Within DD-PBE0 on HSE06 geometries, titanium-site osmium (OsTi) in antiferrodistortive strontium titanate (charge +1, spin 3/2, about C1 symmetry) (remark: some of the distortion may be the host's own) is found to have an integrated spin density summed over all O sites of 1.01 electrons, an integrated spin density summed over all Os sites of 1.87 electrons, an integrated spin density summed over all Sr sites of 0.02 electrons and an integrated spin density summed over all Ti sites of 0.10 electrons. Zinc-site rhenium (ReZn) in zinc oxide (charge +3, spin 1, about C3v symmetry) was studied in PBEsol on HSE06 geometries, where its integrated spin density summed over all O sites equals 0.55 electrons, its integrated spin density summed over all Re sites equals 1.33 electrons and its integrated spin density summed over all Zn sites equals 0.12 electrons. Os on Zr's site in monoclinic ZrO2 [P21/c] (charge +2, spin 1, about C1 symmetry) was studied in HSE06, where its integrated spin density summed over all O sites equals 0.63 electrons, its integrated spin density summed over all Os sites equals 1.35 electrons and its integrated spin density summed over all Zr sites equals 0.02 electrons. Within PBEsol on HSE06 geometries, yttrium-site scandium (ScY) in bixbyite yttrium oxide (charge +1, spin 1/2, on the Y site with 6 O at a mean 2.28 Å, about C1 symmetry) is found to have an integrated spin density summed over all O sites of 1.03 electrons, an integrated spin density summed over all Sc sites of -0.01 electrons and an integrated spin density summed over all Y sites of -0.02 electrons. Oxygen-site tellurium (TeO) in alpha-quartz silica [P3_221] (charge +1, spin 1/2, about C1 symmetry) was studied in DD-PBE0 on HSE06 geometries, where its integrated spin density summed over all O sites equals 0.20 electrons, its integrated spin density summed over all Si sites equals 0.00 electrons and its integrated spin density summed over all Te sites equals 0.79 electrons. Titanium-site vanadium in rutile titanium dioxide [P4_2/mnm] (charge -1, spin 1, about D2h symmetry) was studied in HSE06, where its integrated spin density summed over all O sites equals 0.09 electrons, its integrated spin density summed over all Ti sites equals 0.11 electrons and its integrated spin density summed over all V sites equals 1.80 electrons. Tin-site antimony next to a missing tin atom (SbSn–VSn) in tetragonal rutile tin dioxide (charge -2, spin 1/2, about C1 symmetry) was studied in HSE06 (remark: not fully relaxed), where its integrated spin density summed over all O sites equals 1.01 electrons, its integrated spin density summed over all Sb sites equals 0.00 electrons and its integrated spin density summed over all Sn sites equals -0.01 electrons.